Calculations on AlH₂F(ads) → AlHF(ads) + H(ads) on the Mo(110) surface with rev-vdW-DF2 (remark: this method missed its lab check) yield a forward activation barrier from the adsorbed reactant of 0.02 eV and a transition-state energy referenced to the vapor-phase reactant of -2.98 eV.

Calculations on the reaction Ru(dmbd)(CO)3* → Ru(dmbd)(CO)2* + CO* on Ru(0001) precovered with 7.5 O per nm² (1.59 nm² cell, dmbd: 2,3-dimethylbutadiene) with RPBE//rev-vdW-DF2 (remark: an adsorbed state may be short-lived; the reactant is unbound in this method, so this means little) yield a forward activation barrier from the adsorbed reactant of 0.12 eV.

With r²SCAN+rVV10//rev-vdW-DF2, we obtain for the elementary step SiHCH₃* → CH₃* + SiH* over the Si termination of C49-TiSi₂(021) indexed with a < c < b (remark: the same calculation in rev-vdW-DF2 missed its lab check) a forward activation barrier from the adsorbed reactant of 1.26 eV.

With rev-vdW-DF2, we obtain for the fragmentation of surface-bound CH₂OH into CH₂ and OH adsorbates on NiSi(010) (Ni and Si in the terminating layer, unit cell edges b < a < c) (remark: this method missed its lab check) a forward activation barrier from the adsorbed reactant of 0.48 eV.

Calculations on the reaction Al(N(CH3)2)Cl2* → AlCl2* + N(CH3)2* on Al-terminated θ-CuAl2(001) with RPBE//rev-vdW-DF2 yield a forward activation barrier from the adsorbed reactant of 0.90 eV and a transition-state energy referenced to the vapor-phase reactant of -0.28 eV.

With RPBE//rev-vdW-DF2, we obtain for the reaction SiH2CH2CHCH2* → CH2CHCH2* + SiH2* on Si-terminated PtSi(011) (axes b < a < c) a forward activation barrier from the adsorbed reactant of 0.77 eV.

Calculations on H loss from CH₃C(CH₂)CH₂* to give CH₃C(CH)CH₂* and H* on the N-terminated (10-11) facet of epsilon-TaN with optB88-vdW//rev-vdW-DF2 (remark: the same calculation in rev-vdW-DF2 missed its lab check) yield a forward activation barrier from the adsorbed reactant of 0.83 eV.

Calculations on C₂H₂* → CHC* + H* on Co/Si-terminated CoSi(100) with optB88-vdW//rev-vdW-DF2 (remark: the same calculation in rev-vdW-DF2 missed its lab check) yield a forward activation barrier from the adsorbed reactant of 0.83 eV and a transition-state energy referenced to the vapor-phase reactant of -1.10 eV.

With r²SCAN+rVV10//rev-vdW-DF2, we obtain for CH₃C(O)CHC(CH)O* → CH₃C(O)CHC(C)O* + H* on the Si-terminated CoSi₂(111) surface (remark: the same calculation in rev-vdW-DF2 missed its lab check; the surface itself rearranges) a forward activation barrier from the adsorbed reactant of 1.13 eV.

With rev-vdW-DF2, we obtain for the reaction Al(N(CH3)2)2* → Al(N(CH3)2)* + N(CH3)2* on Al-terminated Al3Ti(110) (remark: this method missed its lab check) a forward activation barrier from the adsorbed reactant of 1.16 eV.

Calculations on Rh(211): C₂H₄* → 2 CH₂* with optB88-vdW//rev-vdW-DF2 (remark: the same calculation in rev-vdW-DF2 missed its lab check) yield a forward activation barrier from the adsorbed reactant of 1.12 eV and a transition-state energy referenced to the vapor-phase reactant of -0.44 eV.

Calculations on c-[C(C)CCHCHCH]* → CCHCHCHCC* on Ir(111) with rev-vdW-DF2 (remark: this method missed its lab check) yield a forward activation barrier from the adsorbed reactant of 0.95 eV.

With optB88-vdW//rev-vdW-DF2, we obtain for the reaction SiF3* → SiF2* + F* on Si-terminated tetragonal MoSi2(112) (remark: the same calculation in rev-vdW-DF2 missed its lab check) a forward activation barrier from the adsorbed reactant of 0.48 eV.

Calculations on the decomposition of surface-bound Al(C₂H₅)₂F to surface-bound Al(C₂H₅)F and C₂H₅ on aluminum-terminated Al₃Ta(110) with r²SCAN+rVV10//rev-vdW-DF2 (remark: the same calculation in rev-vdW-DF2 missed its lab check; the top lies below the separated reactants or products) yield a forward activation barrier from the adsorbed reactant of 0.09 eV and a transition-state energy referenced to the vapor-phase reactant of -1.91 eV.

With rev-vdW-DF2, we obtain for the reaction Al(Me-amd)Cl* → AlCl* + Me-amd* on Al-terminated RuAl(100) (Me-amd: N,N'-dimethylacetamidinate) (remark: this method missed its lab check) a forward activation barrier from the adsorbed reactant of 0.50 eV.

With r²SCAN+rVV10//rev-vdW-DF2, we obtain for CH₂NH* dissociation to CHNH* + H* on the (110) face of the γ phase of TiAl, Al-terminated (remark: the same calculation in rev-vdW-DF2 missed its lab check; the slab's lower magnetic state isn't used) a forward activation barrier from the adsorbed reactant of 0.36 eV and a transition-state energy referenced to the vapor-phase reactant of -1.40 eV.